Computed values

compound, symmetry, case, method, result
TaSiC2, P63mc, -, LDA, mean atomic volume 12.0 Å³/atom
FK3Te, "Pm-3m, no. 221", -2.4% isotropic strain within the (001) plane, PBEsol, crystallographic density Dx 3.192 g/cc; mean nearest-neighbour (NN) spacing 2.778 Å; shortest F–neighbor distance in the first coordination shell 2.548 Å; d_max from F to its first coordination shell 2.642 Å; ε⊥ (normal to the (001) plane) 1.203 %
hafnium nitride iodide, -, 2D sheet, PBEsol, unit-cell edge length a 3.671 Å; mean nearest-neighbour (NN) spacing 2.440 Å; distance between the outermost atomic planes 6.895 Å; shortest I–neighbor distance in the first coordination shell 3.041 Å; d_max from I to its first coordination shell 3.671 Å
magnesium zinc oxide MgZn2O3, "I-4m2, no. 119", -0.5% isotropic strain within the (100) plane, PBEsol, ε(0) 8.2